Computed values

We ran r²SCAN+rVV10 on NH2-terminated α-cristobalite SiO2(101) (4.9 NH2/nm²) (supercell area of 1.63 nm²) (remark: the slab has a lower form; the surface is metastable, as it has a lower form) and found that its top of the occupied states of the slab on the absolute (vacuum) energy scale is -5.94 eV and its vacuum-referenced conduction band minimum (CBM) of the slab is -0.50 eV.